Simulation summary

HSEsol predicts that NbCaO4 (space group P21/c, monoclinic) has a calculated band gap of 4.23 eV. r2SCAN+rVV10 predicts that NiSc2Si2 (space group C2/m, monoclinic) has a calculated band gap of 0.00 eV.